First-principles data

We ran RPBE on hexagonal carborundum [P63mc, no. 186] (4H structure, compressive strain applied along [2-1-10], other strain components free to relax) and found that its true compressive stress (at 12% compressive strain) is 74.4 GPa, its true compressive stress (at 14% compressive strain) is 91.7 GPa and its true compressive stress (at 16% compressive strain) is 109.4 GPa.
When the reaction Co(C2H5)Cl* + H* → CoCl* + C2H6* on the Al/Co-terminated CoAl(110) surface is calculated with rev-vdW-DF2 (remark: this method puts whole depositions too far uphill; the program warned about an electronic state), the reaction energy (each species adsorbed separately) is -0.03 eV.